Calculated properties

Formula  Space group  Case  Method  Remark  Result
amorphous In-Ga-Zn oxide (In:Ga:Zn = 5:1:6)  -  O atom (neighbours Zn at 1.95 Å (which has 4 O), Zn at 1.97 Å (4 O), Zn at 1.99 Å (4 O), Ga at 2.10 Å (4 O); 2.45 Å from the defect) at interstitial H (charge -1; as H on metal; nearest metals Ga at 1.6 Å, Ga at 2.4 Å, Zn at 2.4 Å, Zn at 2.9 Å and In at 3.2 Å)  DFT-r2SCAN  not checked against measurements; a learned potential made the glass; usually not the lowest form at this charge; without the cell's charged background, about 0.2 eV higher per unit of positive charge; with the core hole its sign may differ  initial-state O 1s core-level binding energy shift relative to the O average in the defect-free film 0.08 eV; initial-state ΔBE(O 1s) vs. the same atom without the defect -0.70 eV
α-cristobalite SiO2(101) with 4.9 Si-CH3 per nm²  -  etch step (*O)3Si(CH3) + HCl(g) → (*O)3SiCl + CH4(g) (HCl replacing CH3), 1.63 nm² slab model  r2SCAN+rVV10  -  newly formed Si–Cl bond distance in the product state 2.04 Å
amorphous Al2O3 surface bearing 7.2 OH groups per nm²  -  MoO2Cl2 adsorbed on a full inhibitor layer of hexamethyldisilazane (bound by SiMe3(NHSiMe3) + H* → SiC3H9* + SiC3H11N; 2.7 per nm²), less one molecule per cell,, slab cell with a surface area of 1.11 nm²  transition-state theory on optB88-vdW//r2SCAN+rVV10  not checked against measurements; one patch of a glass that a learned potential made; the slab has a lower form; with estimated vibrations  Arrhenius Ea for molecular desorption at 400 °C 1.19 eV; log10(k_des/s⁻¹) for molecular desorption at 250 °C 6.3; log10(k_des/s⁻¹) for molecular desorption at 400 °C 8.9; log10(k_des/s⁻¹) for molecular desorption at 550 °C 10.5
gas-phase reaction AlH2(iBu) → AlH + isobutane  -  -  r2SCAN-D4//PBE0-D3(BJ)  not checked against measurements  ΔH(298 K) of reaction 124.0 kJ/mol
amorphous phase of InGaZnO4 (3 K/ps quench)  -  O atom (bonded to 2 In and 1 Ga at 1.85 to 2.19 Å), quenched structure 1, no defects  r2SCAN with semicore states  such values missed their lab check; a learned potential made the glass  ¹⁷O quadrupolar coupling constant C_Q 3.74 MHz
gas-phase electron-impact dissociative ionization e + SiFCl2I → SiCl2I⁺ + F + 2e  -  -  r2SCAN-D4//ωB97X-D3(BJ)  not checked against measurements  0 K thermochemical limit for the reaction 13.98 eV
clean Si-Co-Si trilayer-terminated CoSi2(111)  -  N atom (in C8H24N4Ta; bonded to 2 C and Ta, and to Si of the surface) of reacted Ta(NMe2)5 (split into C8H24N4Ta (on Co and Si) and C2H6N (on Si)), adsorbate coverage of 0.91 per nm²  r2SCAN+rVV10  other products may be lower  shortest N–C bond 1.47 Å; longest N–C bond length 1.48 Å; length of the N–Ta bond 2.45 Å; N–Si(surf) bond length 1.88 Å; vertical position with respect to the top non-H surface atom prior to adsorption 2.1 Å
β-Ga2O3  C2/m  As on Ga's site, octahedral Ga site, charge +2, no free-carrier scattering, 1e20 defects/cm³, averaged over directions  PBEsol (partly with r2SCAN force constants) + T-matrix and Boltzmann transport  the same calculation in r2SCAN missed its lab check on dopants that give free carriers; the defect's scattering is probably a little low  κL (300 K, boundary MFP 20 nm) 5.39 W/(m·K); κL (300 K, boundary MFP 100 nm) 8.67 W/(m·K); κL (300 K, boundary MFP 1000 nm) 13.1 W/(m·K)
zirconium-doped wurtzite Al0.75Sc0.25N (6.25% of the cation sites) with 2.08% compensating cation vacancies  -  unstressed, disorder represented by a single Al32Sc12Zr3N48 quasirandom cell  r2SCAN+rVV10  -  √(C33^D/ρ) 8.79 km/s
hydroxylated anatase TiO2 (001) facet with 4.7 singly coordinated OH groups per nm²  -  C atom (bonded to 3 H and Si; one of 3 alike) of intact adsorbed SiMe3(NMe2), adsorbate coverage of 0.78 per nm²  r2SCAN on r2SCAN+rVV10 geometries  the real surface's full reconstruction is left out; at best metastable, as a reacted form is lower  C Bader charge (ground state) -0.76 e; net Bader charge of the core-ionized carbon atom, core-hole charge included -1.43 e; ΔN_Bader of the adsorbate (core-hole state minus ground state, overestimates charge transfer) 0.09; range of initial-state C 1s core-level shifts among like atoms (max − min) 0.26 eV
gas-phase electron-impact dissociative ionization Te(NCO)2 + e⁻ → NCO⁺ + Te(NCO) + 2e⁻  -  -  B2GP-PLYP-D3(BJ)//ωB97X-D3(BJ)  not checked against measurements  0 K thermochemical limit for the reaction 14.30 eV
gas-phase reaction Cu(NEt2) → CuH + EtN=CHMe  -  -  r2SCAN-D4//PBE0-D3(BJ)  not checked against measurements  HTS − H_reactants at 298 K, single step 134.9 kJ/mol
SiO2 layer on the (110) surface of silicon  -  Si atom (bonded to 1 O at 1.61 Å and 2 Si at 2.25 to 2.29 Å; 4.4 Å from the defect's centre; 1.2 Å into the Si from the interface) at a Si vacancy (charge +1; spin moment 1 μB; 1.0 Å into the Si from the interface) in a stack  DFT-HSE06  one small model of the interface; atoms move off their sites  ground-state IAO charge of Si 0.81 e
dimerized Si(100)-(2×1) surface saturated with one Cl atom per dimer atom  -  aniline adsorbed, 1.18 nm² slab cell, gas phase at 10 Pa  transition-state theory on r2SCAN+rVV10  not checked against measurements  log10(equilibrium coverage) of the molecularly adsorbed species at 250 °C, as a fraction of sites and with reactions neglected -9.2
P42/nmc tetragonal ZrO2, Lu on 6.25% of cation sites, compensating O vacancies on 1.56% of O sites  -  in-plane cell vectors of the polar phase's (111) plane scaled by 0% biaxial strain, own orientation of lowest energy, one special quasi-random Zr30Lu2O63 cell  r2SCAN+rVV10  this method missed its lab check  mean static k value at fixed strain 40.8; static ε^S33 in the film frame, fourfold axis at ~55° to the film normal 39.6; lowest principal static dielectric constant at constant strain 20.2; intermediate principal low-frequency dielectric constant at constant strain, ionic plus electronic 50.7; largest eigenvalue of the static dielectric tensor at fixed strain 51.4
tetragonal Lu-Ag compound LuAg2  I4/mmm, No. 139  crystal structure from r2SCAN  HSE06 + Boltzmann transport with a constant mean free path  the same calculation in r2SCAN missed its lab check  Hall carrier density at 295 K from the absolute value of the average Hall coefficient 8.34 ×10²² cm⁻³; Hall mobility μH at 295 K per nanometer of mean free path 0.459 cm2/V·s
reaction TaCl2I(g) → TaCl2(g) + I(g)  -  -  PBE0-D3(BJ)//ωB97X-D3(BJ)  not checked against measurements; a ground state's spin is unsure  0 K bond dissociation energy 3.34 eV
the reactant complex of the gas-phase oxidative addition Ir(C2H4)(acac) + NH3 → IrH(C2H4)(acac)(NH2)  -  singlet; acac: acetylacetonate  PBE0-D3(BJ)//ωB97X-D3(BJ)  not checked against measurements  enthalpy change from the free reactants at 298 K -181.8 kJ/mol
a-InZnO (In:Zn = 1:3)  -  O atom (neighbours Zn at 1.87 Å (which has 3 O), Zn at 2.00 Å (5 O), Zn at 2.01 Å (4 O), In at 2.26 Å (6 O); 3.16 Å from the defect) at an O vacancy (charge 0; the missing O was bonded to 1 In and 3 Zn; nearest metals Zn at 1.7 Å, Zn at 1.8 Å, In at 2.0 Å, Zn at 2.4 Å and In at 3.3 Å), convolved with a 1 eV broadening function, energies calibrated on the observed peak of ZnO  r2SCAN with a full core hole  not checked against measurements; a learned potential made the glass  O K-edge σ_abs at peak 1 of 3 1.09 Mb; maximum cross-section σ_max of O K-edge absorption peak 2 of 3 0.71 Mb; O K-edge XANES intensity at the top of peak 3 of 3 (as a cross section) 0.68 Mb
hexagonal vanadium diboride  -  -  DFT-r2SCAN  not checked against measurements  open-sheet share of the Fermi surface area 89 %; fraction of the total Fermi surface area in closed electron pockets 11 %
titanium–tin neutral-atom pair in isolation  -  lowest-lying state found, unrestricted orbitals  scalar-relativistic r2SCAN  -  number of unpaired electrons (nα − nβ) at r = 0.6 Å 2; number of unpaired electrons (nα − nβ) at r = 0.7 Å 2; number of unpaired electrons (nα − nβ) at r = 0.8 Å 2; number of unpaired electrons (nα − nβ) at r = 0.9 Å 2; number of unpaired electrons (nα − nβ) at r = 1 Å 2; number of unpaired electrons (nα − nβ) at r = 1.1 Å 2
w-Al0.67Sc0.33N with 6.25% O on the anion sublattice and 2.08% compensating vacancies on the cation sublattice  -  unstressed, disorder represented by a single Al31Sc16N45O3 quasirandom cell  r2SCAN+rVV10  -  average Z*_Born(O) for directions perpendicular to c -2.12 e; mean Z*33 of O (3 ∥ c) -2.81 e
gaseous Zr(CF3)Cl3⁺  -  doublet, rearranged, cation of: trichloro(trifluoromethyl)zirconium  ωB97X-D3(BJ)  -  zero-point energy EZP 0.451 eV; minimum harmonic frequency ω_min 20 cm^-1; maximum harmonic vibrational wavenumber 1446 cm^-1
gas-phase dissociative ionization e⁻ + BiPh2 → BiPh⁺ + Ph + 2 e⁻  -  -  ωB97M-V//ωB97X-D3(BJ)  not checked against measurements  0 K thermochemical limit for the reaction 9.53 eV
freestanding ZrO2 membrane with (010) faces and 6 cation layers, derived from the antipolar orthorhombic Pbca polymorph  -  O exchanged for NH on both surfaces at 2 per 51 Å² each, indexed to lattice parameters 10.1, 5.3 and 5.1 Å  r2SCAN+rVV10  not checked against measurements  mean surface M–(μ_4-N) bond distance 2.20 Å; average Bader charge on surface N atoms bonded to 4 cations -1.71 e; mean surface M–(μ_2-NH2) distance 2.30 Å; mean Bader charge qB of surface NH2 species shared by 2 metal centres -0.63 e; mean surface M–(μ_2-O) bond distance 2.00 Å; average Bader charge on surface O atoms bonded to 2 cations -1.25 e
chlorine–manganese neutral-atom pair in isolation  -  lowest state found, head-on (180° c.m. scattering), c.m. energies  scalar-relativistic PBE0  not checked against measurements  classical turning point at 1000 eV 0.4726 Å; classical turning point at 3000 eV 0.3148 Å
Zn(P2O7)(H2O)4²⁻ (aq)  -  octahedral, singlet, ligand bound by 2 phosphoryl O; ligand, in any protonation state: pyrophosphate  ωB97M-V/SMD//B3LYP-D4 with no outer waters  -  Wiberg bond order from Zn to the ligand's phosphoryl O 0.14; Wiberg bond index between zinc and the aqua ligand 0.10
elementary step CH2NCH2* + O* → CH2NCH* + OH* on Cu(111)  -  -  RPBE//rev-vdW-DF2  -  activation energy Ea (reference: reactants adsorbed separately) 1.04 eV
Si/Sn co-doped tetragonal HfO2 (P42/nmc) with 3.12% Si and 3.12% Sn on the cation sites  -  unstressed, disorder represented by a single Hf30SiSnO64 quasirandom cell  r2SCAN+rVV10  not checked against measurements; the tetragonal cell is distorted, and is tetragonal only on average  smallest pseudocubic lattice constant 5.044 Å; intermediate pseudocubic lattice constant 5.057 Å; maximum pseudocubic lattice parameter 5.191 Å
aqueous conversion of [SiF2(OH)2] (tetrahedral, singlet) to [SiF2(OH)2(H2O)] (trigonal bipyramidal, singlet)  -  reaction balanced with liquid water  LC-ωPBE-D3(BJ)/SMD//B3LYP-D4 with no outer waters  not checked against measurements  standard Gibbs free energy change at 25 °C 27.7 kJ/mol
hydrogen interstitial near the heterointerface of an amorphous HfO2 film on amorphous InGa3Zn2O8  -  z = 0.9 Å into a-InGa3Zn2O8 (z = 0 at interface 1), nearest bonded atoms 1 O at q = +1 and 1 O at q = -1  TASK  one site in one model; a metastable level in HSE06; the glass itself may hold the carrier; includes a wider rearrangement of the stack; the H stays a proton, with its electrons on the stack's own atoms; the same calculation in HSE06 missed its lab check  (0/-1) charge transition level above the a-InGa3Zn2O8 VBM 2.07 eV
diffusion of the Co vacancy along the coincidence interface of Si-terminated CoSi2(111) with two sheets of graphene  -  graphene strained by 0.1% and 0.1% to fit a 3:7 surface-cell match at 10.9° rotation  RPBE+D4  the same calculation in r2SCAN missed its lab check; an idealized interface; its dispersion energy is unsure  segregation energy referenced to the identical defect in bulk CoSi2 (negative values favor segregation) -0.32 eV